First-principles data

We ran ωB97M-V/SMD//B3LYP-D4 on the aqueous cleavage of the Si-Ge bond of Si(OH)2-Ge on an edge of a ten-atom cage cut from silicon and capped with H, as on a (100) face, with Si elsewhere (a cluster model of SiGe) by HF2⁻ (3 added explicit waters, c(etchant) = 1 mol/L, along the associative path) (remark: this method missed its lab check; the change with temperature is unreliable; ωB97M-V's barriers for Ge and SiGe are far above those from measured etch rates) and found that its free energy of activation ΔG_act (80 °C, max. rise from reactants or any prior minimum) is 50.1 kJ mol⁻¹ and its common logarithm of the transition-state theory (TST) rate per bond per second in 1 molar etchant at 80 °C is 5.5. When a silicon dangling bond back-bonded to three carbon atoms near the interface of Al₂O₃ with the (0001) face of 4H-SiC (0.8 Å into the 4H-SiC from interface 1, the Si face, (0001), of 4H-SiC against Al2O3, total charge 0, reaction: Si• + HCl → Si-Cl + H) is calculated with RPBE (remark: one path at one site in one model; a doubtful saddle; no saddle lies above both ends; not checked against measurements), the energy of the transition state with respect to the neutral dangling bond plus free HCl is 1.94 eV. When O on As's site next to Zn on Ga's site in zinc-blende GaAs (F-43m) (charge 0, C3v symmetry, local vibrational mode: the highest of 2, 2-fold degenerate) is calculated with r2SCAN, the isotopic shift in harmonic frequency when the defect's ¹⁶O is replaced by ¹⁸O is -20.6 cm^-1. We ran r2SCAN-D4//ωB97X-D3(BJ) on an intermediate of the gas-phase silylation Ir(acac)(CO)2 + Si2Cl6 → Ir(SiCl3)(CO)2 + SiCl3OC(CH3)(CHC(CH3)(O)) (singlet, whose only reacting bonds are the old Ir-O and the new Ir-Si, off the path; acac: acetylacetonate) (remark: not checked against measurements) and found that its ΔH_298 with respect to the isolated reactants is -98.3 kJ mol⁻¹. When the reaction Ni(CH2CHCH2)(Cp)* → Ni(CH2CHCH)(Cp)* + H* on Si-terminated NiSi2(111) precovered with 7.8 Cl per nm² (1.15 nm² surface supercell) is calculated with rev-vdW-DF2 (remark: the surface itself rearranges; the layer rearranges into a higher form than its reference, and a lower one may exist), the r(C···H) of the scissile bond in the transition structure is 1.46 Å, the imaginary frequency of the transition state (magnitude, rigid slab) is 773 cm^-1, the net adsorbate charge at the transition state from Bader analysis is -0.31 e and the ΔZPE‡ (forward) is -0.18 eV. We ran r2SCAN+rVV10 on an O atom (bonded to C and Ti) of intact adsorbed Ti(OMe)4 on bare CoSi2(111), ending in a Si-Co-Si trilayer (coverage 0.91 per nm²) and found that its bonded O–C distance is 1.39 Å, its bonded O–Ti distance is 1.83 Å and its height above the topmost non-hydrogen atom of the adsorbate-free surface is 3.6 Å. We ran HSE06-D3(BJ)//r2SCAN+rVV10 on the reaction N-AlMe(OiPr)* + NH2 → N-Al(OiPr)(CH2)* + NH3 (hydrogen abstraction by a radical; following N-H* + AlMe2(OiPr) → N-AlMe(OiPr)* + CH4; the grafted Al is bonded to one N and one NH2 of the surface) on AlN(10-10), with one NH2 on each top Al and one H on each top N (0.93 nm² cell) (remark: not checked against measurements) and found that its intrinsic activation energy (adsorbed state to transition state) is 0.39 eV. We ran r2SCAN on r2SCAN+rVV10 geometries on a Sn atom (bonded to 4 N) of intact adsorbed Sn(NMe2)4 on clean (100) surface of germanium with p(2×2) ordering of buckled dimers (coverage 0.78 × 10¹⁴ cm⁻²) (remark: at best metastable, as a reacted form is lower) and found that its ground-state q_Bader(Sn) is 1.87 e. When an extra N atom in amorphous W4N (mean over cells, without zero-point energy) is calculated with PBEsol on rescaled r2SCAN geometries (remark: not checked against measurements; the glass itself settled at a site, which makes this unsure; the glass itself settled at a saddle, which makes this unsure; exchange with the host's own atoms wasn't searched, and may be easier; for H in metallic glasses such barriers are mostly above the measured ones; a learned potential made the glass), the Ea for diffusion is 2.11 eV. When zincblende Al₀.₆₇Sc₀.₃₃N containing substitutional Hf (8.33 at.%, cation basis) and C (8.33 at.%, anion basis) (0 GPa, Al₂₈Sc₁₆Hf₄C₄N₄₄ quasirandom supercell, single configuration) is calculated with PBEsol (remark: the same calculation in HSE06 missed its lab check), the calculated band-gap energy (counting any defect levels) is 1.6 eV. We ran transition-state theory with Eckart tunneling on ωB97M-V//ωB97X-D3(BJ) on the gas-phase protolysis SiBr3OCH3 + CH3OH → SiBr2(OCH3)2 + HBr (remark: this method missed its lab check on rates) and found that its log10 of the reaction efficiency k/k_coll at 100 °C in the high-pressure limit is -13.1, its log10 of the reaction efficiency k/k_coll at 200 °C in the high-pressure limit is -11.6, its log10 of the reaction efficiency k/k_coll at 300 °C in the high-pressure limit is -10.6 and its log10 of the reaction efficiency k/k_coll at 400 °C in the high-pressure limit is -9.9. We ran r2SCAN on vacancy-mediated Si diffusion in ZrC (Fm-3m, No. 225) (C-substitutional, in a pair with V_C, rich limits at Δμi = 0 or zero vacancy formation energy, whichever is reached first, without other compounds) (remark: this method missed its lab check; diffusion in real samples may be far faster) and found that its activation energy of diffusion with equilibrium vacancies, Zr-rich is 2.53 eV and its activation energy of diffusion with equilibrium vacancies, C-rich is 3.67 eV.